Simulation summary

Mn-Fe-Co compound Mn3Fe2Co2 (space group Fmmm), 1.5 GPa by r2SCAN meta-GGA -> longest distance from Fe to its first shell of neighbours 2.970 Å, change in volume -1.071 %